First-principles data

## InSi2 in R-3m, no. 166
DFT (PBEsol) results
resistivity times mean free path, ρλ (mean over directions): 12.18 10⁻¹⁶ Ω m²
resistivity times mean free path, ρλ (in the basal plane): 17.39 10⁻¹⁶ Ω m²
resistivity times mean free path, ρλ (along c): 7.608 10⁻¹⁶ Ω m²
Poisson's ratio (Hill average): 0.289
longitudinal speed of sound in a polycrystal: 4.572 km/s
transverse speed of sound in a polycrystal: 2.489 km/s

## CaHfCu2 in P4/mmm, no. 123
DFT (PBEsol) results
resistivity times mean free path, ρλ (mean over directions): 13.62 10⁻¹⁶ Ω m²
resistivity times mean free path, ρλ (in the basal plane): 10.48 10⁻¹⁶ Ω m²
resistivity times mean free path, ρλ (along c): 33.94 10⁻¹⁶ Ω m²
Poisson's ratio (Hill average): 0.294
longitudinal speed of sound in a polycrystal: 4.007 km/s
transverse speed of sound in a polycrystal: 2.163 km/s

## Hf2RuNi in P4/mmm, no. 123
DFT (PBEsol) results
resistivity times mean free path, ρλ (mean over directions): 9.620 10⁻¹⁶ Ω m²
resistivity times mean free path, ρλ (in the basal plane): 11.31 10⁻¹⁶ Ω m²
resistivity times mean free path, ρλ (along c): 7.406 10⁻¹⁶ Ω m²
Poisson's ratio (Hill average): 0.332
longitudinal speed of sound in a polycrystal: 4.564 km/s
transverse speed of sound in a polycrystal: 2.290 km/s

## HfRhPdZn in I-4m2, no. 119
DFT (PBEsol) results
resistivity times mean free path, ρλ (mean over directions): 13.89 10⁻¹⁶ Ω m²
resistivity times mean free path, ρλ (in the basal plane): 41.11 10⁻¹⁶ Ω m²
resistivity times mean free path, ρλ (along c): 5.977 10⁻¹⁶ Ω m²
Poisson's ratio (Hill average): 0.340
longitudinal speed of sound in a polycrystal: 4.733 km/s
transverse speed of sound in a polycrystal: 2.331 km/s

## Zr2ZnC in R-3m, no. 166
DFT (PBEsol) results
resistivity times mean free path, ρλ (mean over directions): 19.36 10⁻¹⁶ Ω m²
resistivity times mean free path, ρλ (in the basal plane): 15.86 10⁻¹⁶ Ω m²
resistivity times mean free path, ρλ (along c): 34.70 10⁻¹⁶ Ω m²
Poisson's ratio (Hill average): 0.218
longitudinal speed of sound in a polycrystal: 5.896 km/s
transverse speed of sound in a polycrystal: 3.539 km/s

## HfZn2Ge in P4/mmm, no. 123
DFT (PBEsol) results
resistivity times mean free path, ρλ (mean over directions): 10.03 10⁻¹⁶ Ω m²
resistivity times mean free path, ρλ (in the basal plane): 9.641 10⁻¹⁶ Ω m²
resistivity times mean free path, ρλ (along c): 10.92 10⁻¹⁶ Ω m²
Poisson's ratio (Hill average): 0.280
longitudinal speed of sound in a polycrystal: 4.423 km/s
transverse speed of sound in a polycrystal: 2.446 km/s

## Sc2VZnN in P4/mmm
DFT (r2SCAN) results
resistivity times mean free path, ρλ (mean over directions): 26.81 10⁻¹⁶ Ω m²
resistivity times mean free path, ρλ (in the basal plane): 34.52 10⁻¹⁶ Ω m²
resistivity times mean free path, ρλ (along c): 18.54 10⁻¹⁶ Ω m²

## IrCu2Al in F-43m
DFT (PBEsol) results
resistivity times mean free path, ρλ (mean over directions): 9.217 10⁻¹⁶ Ω m²

## Sc2SbTe in P-6m2, no. 187
DFT (PBEsol) results
resistivity times mean free path, ρλ (mean over directions): 20.93 10⁻¹⁶ Ω m²
resistivity times mean free path, ρλ (in the basal plane): 24.34 10⁻¹⁶ Ω m²
resistivity times mean free path, ρλ (along c): 16.35 10⁻¹⁶ Ω m²
Poisson's ratio (Hill average): 0.254
longitudinal speed of sound in a polycrystal: 4.711 km/s
transverse speed of sound in a polycrystal: 2.705 km/s

## Ba2SrZn in P4/mmm
DFT (PBEsol) results
resistivity times mean free path, ρλ (mean over directions): 19.72 10⁻¹⁶ Ω m²
resistivity times mean free path, ρλ (in the basal plane): 17.61 10⁻¹⁶ Ω m²
resistivity times mean free path, ρλ (along c): 25.93 10⁻¹⁶ Ω m²
Poisson's ratio (Hill average): 0.221
longitudinal speed of sound in a polycrystal: 2.628 km/s
transverse speed of sound in a polycrystal: 1.573 km/s

## Ba2CaAl in P4mm
DFT (PBEsol) results
resistivity times mean free path, ρλ (mean over directions): 20.73 10⁻¹⁶ Ω m²
resistivity times mean free path, ρλ (in the basal plane): 17.04 10⁻¹⁶ Ω m²
resistivity times mean free path, ρλ (along c): 36.59 10⁻¹⁶ Ω m²
Poisson's ratio (Hill average): 0.230
longitudinal speed of sound in a polycrystal: 2.885 km/s
transverse speed of sound in a polycrystal: 1.708 km/s

## SrCaRhGa in R3m, no. 160
DFT (PBEsol) results
resistivity times mean free path, ρλ (mean over directions): 16.92 10⁻¹⁶ Ω m²
resistivity times mean free path, ρλ (in the basal plane): 15.94 10⁻¹⁶ Ω m²
resistivity times mean free path, ρλ (along c): 19.31 10⁻¹⁶ Ω m²
Poisson's ratio (Hill average): 0.362
longitudinal speed of sound in a polycrystal: 3.160 km/s
transverse speed of sound in a polycrystal: 1.470 km/s